## Be2SiON2 (space group Pmc21)
r2SCAN results
B0: 232 GPa